First-principles data

[DFT-PBEsol] NbTe2, nanosheet: work function φ = 5.06 eV
[DFT-PBE] AlCuTi2 (space group #65): atomic volume = 15.4 Å^3/atom
[DFT-PBEsol] AsPPbZn (space group #156): formation energy = 0.06 eV atom⁻¹
[PET-OMat-S (machine-learned potential)] GeMoSi3Ti (space group #38): bulk modulus B = 157 GPa
[GLLB-SC] ordered Mg0.5Zn0.5O (space group #156): calculated electronic band gap = 3.62 eV [experiment: Mg0.5Zn0.5O (alloy): band gap = 4.5 eV (film, metastable solid solution)]
[DFT-PBEsol] O9Pb2SrZr3 (space group #38), in the unit cell of CaPb2Zr3O9: calculated electronic band gap = 3.18 eV
[SevenNet-l3i5 (machine-learned potential)] Co2Ni2SiGe3 (space group Pm), +0.8% biaxial strain in the (001) plane: atomic volume = 13.1 Å^3/atom
[PBE+U] BiMn2O6Y (space group #146): net magnetization = 0.80 μB per atom
[DFT (r2SCAN)] AgInSSe (space group #24), in the unit cell of AgGaSeS: hole conductivity effective mass (directional harmonic mean) = 0.322 mₑ
[DFT (LDA)] tetragonal γ-AlLiO2: conduction-band effective mass = 0.48 mₑ
[DFT (r2SCAN)] ordered Ge0.125Si0.875 (space group #215): wavenumber of the lowest-lying optical phonon at the Brillouin zone centre (negative if imaginary) = 128.6 cm^-1
[revPBE] CSi (space group #44): formation energy = 0.46 eV atom⁻¹ [experiment: CSi (cubic, beta, F-43m): formation enthalpy = -65.3 kJ/mol, or -0.338 eV/atom (298.15 K)]